Simulation summary

[PBEsol] Ca2NiRhN2 (#47): resistivity at 300 K = 7.2 μΩ cm
[r²SCAN+rVV10] BaRuPdSb2 (#119), spin polarisation off: density = 7.84 g/cm³, cohesive energy = 4.39 eV/atom, states at Fermi level = 0.815 per eV per atom